Calculated properties

When tantalum substituting for aluminum in AlAs (uncharged, 2 unpaired e⁻) is calculated with HSE, the distance between Ta and its 4 nearest As neighbours is 2.53 Å and the Ta–As bond-stretching force constant (4 nearest As neighbours) is 8.9 eV/Å².